With DFT (LDA), we obtain for K/Nb co-doped perovskite CaTiO3 (4 K_Ca + 4 Nb_Ti per 8 f.u.) (one special quasirandom structure, stress-free, space group P1, pseudo-cubic axes ordered a ≤ b ≤ c) (remark: not checked against measurements; the perovskite cell's tilts and polarity may come from its cation order) a largest deviation of a cell angle from 90° of 0.2 degrees.